Computed values

formula & space group & system & method & unit-cell edge length a [Å] & lattice parameter b [Å] & length of lattice vector c [Å] & mass density [g/cc] & mean nearest-neighbour (NN) spacing [Å] & shortest center-to-vertex distance in the Si coordination polyhedron [Å] \\
\hline
Si$_7$C & Amm2 & (010)-plane biaxial strain: -1% & DFT (PBEsol) & 3.592 & 7.403 & 10.25 & 2.542 & 2.130 & 1.979 \\